DFT results

MEAM (force field) predicts that CrCo3 (Pmmm) (remark: without LO-TO splitting) has an ω_max(Γ) of 242 cm^-1. GW (G0W0 from r2SCAN) predicts that Hg3ZnSTe3 (R3m, No. 160) has a theoretical energy band gap of 0.33 eV. PBEsol+SOC gives MnNi7 (Fm-3m, No. 225) (pressure: 8 GPa) a total magnetic moment per atom of 0.94 μ_B/atom. rev-vdW-DF2 predicts that FeCl2F6 (R-3, No. 148) (pressure: 3 GPa) has a density of electronic states g(E) within roughly 0.2 eV on either side of the Fermi level of 0.543 states/eV per atom, a degree of spin polarisation around EF of 95.46 % and a maximum spin magnetic moment on a single atom of 2.193 Bohr magnetons. As measured, La3S4 (I-43d) has a formation enthalpy of -401 kcal/mol (298 K). optB88-vdW predicts that La3S4 (R-3m) (remark: doubtful: it includes the strain energy of another functional's geometry) has a formation energy of -2.27 eV/atom. SOGGA gives W5Cr4 (I4/mmm, No. 139) a theoretical energy band gap of 0.00 eV. PET-OMat-S (machine-learned potential) predicts that Nb2Co3Sn2 (R3m, No. 160) has a formation energy of -0.17 eV/atom. AM05 gives FePb (P6/mmm, No. 191) (parallel spin alignment) a theoretical energy band gap of 0.00 eV.